Compound, Space group, Functional, Result
Cl8 H2 Na1 Os1, "C2/m, monoclinic", r²SCAN+rVV10, occupation n_5d per Os atom 5.7; centroid of the occupied Os 5d PDOS (E_VBM = 0) -3.79 eV; occupation n_1s per H atom 0.4; centroid of the occupied H 1s PDOS (E_VBM = 0) -5.52 eV; occupation n_3p per Cl atom 5.3; centroid of the occupied Cl 3p PDOS (E_VBM = 0) -2.24 eV
As1 Ga1 N2 Ti4, "P-6m2, hexagonal", r2SCAN, occupation n_3d per Ti atom 2.7; band center ε_3d − E_F of occupied Ti states -2.78 eV; occupation n_4s per Ga atom 1.2; band center ε_4s − E_F of occupied Ga states -6.33 eV; occupation n_4p per Ga atom 2.3; band center ε_4p − E_F of occupied Ga states -2.83 eV
Al1 B2 Ru5 Zr2, "P4/mbm, tetragonal", r2SCAN, occupation n_2p per B atom 2.4; band center ε_2p − E_F of occupied B states -3.93 eV
Gd1 O6 Ra2 U1, "Fm-3m, cubic", r²SCAN+U, occupation n_5d per Gd atom 1.3; centroid of the occupied Gd 5d PDOS (E_VBM = 0) -3.55 eV; occupation n_4f per Gd atom 7.1; centroid of the occupied Gd 4f PDOS (E_VBM = 0) -3.05 eV; occupation n_6d per U atom 1.8; centroid of the occupied U 6d PDOS (E_VBM = 0) -3.94 eV
Pt8Zn2Ga, C2/m, r2SCAN, occupation n_4p per Ga atom 2.3; band center ε_4p − E_F of occupied Ga states -4.84 eV
Al6 Ir5 Mn1, "Cmmm, orthorhombic", r2SCAN, occupation n_3d per Mn atom 6.1; band center ε_3d − E_F of occupied Mn states -1.79 eV; occupation n_5d per Ir atom 8.2; band center ε_5d − E_F of occupied Ir states -3.86 eV; occupation n_3p per Al atom 2.2; band center ε_3p − E_F of occupied Al states -5.16 eV
Al2 Ba3 Bi4, "C2/c, monoclinic", r²SCAN+rVV10, occupation n_5p per Ba atom 6.0; centroid of the occupied Ba 5p PDOS (E_VBM = 0) -14.06 eV; occupation n_3p per Al atom 2.0; occupation n_6s per Bi atom 1.7; centroid of the occupied Bi 6s PDOS (E_VBM = 0) -10.62 eV; occupation n_6p per Bi atom 4.2
Al1 Co1 Hf1 Zn1, "F-43m, cubic", r2SCAN, occupation n_3p per Al atom 2.8; band center ε_3p − E_F of occupied Al states -3.68 eV
Pd6 V1 W1, "P-6m2, hexagonal", r2SCAN, occupation n_3d per V atom 3.7; band center ε_3d − E_F of occupied V states -2.02 eV; occupation n_5d per W atom 4.7; band center ε_5d − E_F of occupied W states -3.25 eV; occupation n_4d per Pd atom 9.2; band center ε_4d − E_F of occupied Pd states -3.55 eV
I6 Rb1 Tl2 Y1, "R3, rhombohedral", r²SCAN+rVV10, occupation n_4p per Rb atom 6.0; centroid of the occupied Rb 4p PDOS (E_VBM = 0) -10.14 eV; occupation n_6s per Tl atom 2.0; centroid of the occupied Tl 6s PDOS (E_VBM = 0) -3.87 eV; occupation n_6p per Tl atom 0.9; occupation n_4d per Y atom 1.7
Ba1 Na1 O3 Tl1, "C2/c, monoclinic", r2SCAN, occupation n_2p per O atom 5.1; centroid of the occupied O 2p PDOS (E_VBM = 0) -1.37 eV
Hf3 Zn2, "P4/mmm, tetragonal", r2SCAN, occupation n_5d per Hf atom 3.4; band center ε_5d − E_F of occupied Hf states -1.82 eV; occupation n_3d per Zn atom 9.9; band center ε_3d − E_F of occupied Zn states -7.45 eV
B3 O10 Y1 Yb4, "Cm, monoclinic", r2SCAN, occupation n_2p per B atom 1.1; centroid of the occupied B 2p PDOS (E_VBM = 0) -9.05 eV; occupation n_2p per O atom 4.9; centroid of the occupied O 2p PDOS (E_VBM = 0) -7.24 eV
CsCaYCl6, P312, r²SCAN+rVV10, occupation n_5p per Cs atom 6.0; centroid of the occupied Cs 5p PDOS (E_VBM = 0) -5.32 eV; occupation n_4d per Y atom 1.6; occupation n_3p per Cl atom 5.6; centroid of the occupied Cl 3p PDOS (E_VBM = 0) -0.78 eV
MgVAs2O7, P21/c, r²SCAN+U, occupation n_3d per V atom 3.0; centroid of the occupied V 3d PDOS (E_VBM = 0) -3.14 eV; occupation n_4s per As atom 1.0; centroid of the occupied As 4s PDOS (E_VBM = 0) -8.09 eV; occupation n_4p per As atom 1.4; centroid of the occupied As 4p PDOS (E_VBM = 0) -5.35 eV
La5In2Si2, Cmce, r2SCAN, occupation n_5d per La atom 2.1; band center ε_5d − E_F of occupied La states -1.58 eV; occupation n_4f per La atom 0.1; band center ε_4f − E_F of occupied La states -1.08 eV; occupation n_5s per In atom 1.3; band center ε_5s − E_F of occupied In states -5.18 eV
Au2Ga, Cmc21, r2SCAN, occupation n_5d per Au atom 9.6; band center ε_5d − E_F of occupied Au states -5.11 eV; occupation n_4s per Ga atom 1.4; band center ε_4s − E_F of occupied Ga states -7.02 eV; occupation n_4p per Ga atom 2.4; band center ε_4p − E_F of occupied Ga states -4.45 eV
Rh1 Ru1 V6, "Cmmm, orthorhombic", r2SCAN, occupation n_3d per V atom 3.9; band center ε_3d − E_F of occupied V states -1.88 eV; occupation n_4d per Ru atom 7.3; band center ε_4d − E_F of occupied Ru states -3.53 eV; occupation n_4d per Rh atom 8.2; band center ε_4d − E_F of occupied Rh states -4.07 eV
Ag5 Cl12 Sc2, "C2/m, monoclinic", r²SCAN+rVV10, occupation n_4d per Ag atom 9.8; band center ε_4d − E_F of occupied Ag states -2.63 eV; occupation n_3d per Sc atom 1.5; occupation n_3p per Cl atom 5.5; band center ε_3p − E_F of occupied Cl states -3.32 eV
ZrCr2, Cmcm, r2SCAN, occupation n_4d per Zr atom 3.1; band center ε_4d − E_F of occupied Zr states -1.60 eV; occupation n_3d per Cr atom 5.0; band center ε_3d − E_F of occupied Cr states -1.80 eV
Ni8 Si3 Y1, "C2/c, monoclinic", r2SCAN, occupation n_4d per Y atom 2.2; band center ε_4d − E_F of occupied Y states -3.06 eV; occupation n_3d per Ni atom 8.9; band center ε_3d − E_F of occupied Ni states -2.17 eV; occupation n_3p per Si atom 3.1; band center ε_3p − E_F of occupied Si states -4.64 eV
Co1 Gd1 In5, "P4/mmm, tetragonal", r2SCAN, occupation n_5d per Gd atom 2.5; band center ε_5d − E_F of occupied Gd states -2.46 eV; occupation n_4f per Gd atom 7.0; band center ε_4f − E_F of occupied Gd states -5.60 eV; occupation n_3d per Co atom 8.0; band center ε_3d − E_F of occupied Co states -1.37 eV
Eu1 O7 Si2 V1, "C2, monoclinic", r²SCAN+U, occupation n_5d per Eu atom 1.0; band center ε_5d − E_F of occupied Eu states -4.82 eV; occupation n_4f per Eu atom 6.4; band center ε_4f − E_F of occupied Eu states -0.94 eV; occupation n_3d per V atom 3.0; band center ε_3d − E_F of occupied V states -2.94 eV
Au1 I5 K2 O15, "Cmc2_1, orthorhombic", r2SCAN, occupation n_3p per K atom 6.0; centroid of the occupied K 3p PDOS (E_VBM = 0) -10.89 eV; occupation n_5d per Au atom 8.8; centroid of the occupied Au 5d PDOS (E_VBM = 0) -3.56 eV; occupation n_5p per I atom 2.2; centroid of the occupied I 5p PDOS (E_VBM = 0) -4.93 eV
Bi1 Cr1 O6 U1, "P-31c, trigonal", r²SCAN+U, occupation n_6d per U atom 1.7; centroid of the occupied U 6d PDOS (E_VBM = 0) -4.14 eV; occupation n_5f per U atom 2.4; centroid of the occupied U 5f PDOS (E_VBM = 0) -2.44 eV; occupation n_2p per O atom 4.7; centroid of the occupied O 2p PDOS (E_VBM = 0) -3.00 eV
Y3MgCo8, R3m, r2SCAN, occupation n_4d per Y atom 2.5; band center ε_4d − E_F of occupied Y states -2.48 eV; occupation n_3d per Co atom 7.8; band center ε_3d − E_F of occupied Co states -2.40 eV
Cu3Ni(OH)6Cl2, R-3m, r²SCAN+U, occupation n_3d per Cu atom 9.2; centroid of the occupied Cu 3d PDOS (E_VBM = 0) -3.32 eV; occupation n_3d per Ni atom 8.2; centroid of the occupied Ni 3d PDOS (E_VBM = 0) -2.26 eV; occupation n_2p per O atom 5.1; centroid of the occupied O 2p PDOS (E_VBM = 0) -3.80 eV
Co1 Rh3, "Imm2, orthorhombic", r2SCAN, occupation n_3d per Co atom 7.6; band center ε_3d − E_F of occupied Co states -2.85 eV; occupation n_4d per Rh atom 8.2; band center ε_4d − E_F of occupied Rh states -3.15 eV
La3Rh2In3Ge, P-62m, r2SCAN, occupation n_5s per In atom 1.2; band center ε_5s − E_F of occupied In states -5.50 eV; occupation n_5p per In atom 1.8; band center ε_5p − E_F of occupied In states -2.48 eV; occupation n_4s per Ge atom 1.3; band center ε_4s − E_F of occupied Ge states -8.65 eV
Ca2 Co1 Ge4 Ru3, "P-4m2, tetragonal", r2SCAN, occupation n_3d per Co atom 8.0; band center ε_3d − E_F of occupied Co states -1.55 eV; occupation n_4d per Ru atom 7.6; band center ε_4d − E_F of occupied Ru states -2.25 eV; occupation n_4s per Ge atom 1.4; band center ε_4s − E_F of occupied Ge states -9.15 eV
ThReB4, Cmmm, r2SCAN, occupation n_2p per B atom 2.4; band center ε_2p − E_F of occupied B states -4.69 eV
Nb1 O4 Tl3, "Imm2, orthorhombic", r2SCAN, occupation n_2p per O atom 4.8; centroid of the occupied O 2p PDOS (E_VBM = 0) -2.32 eV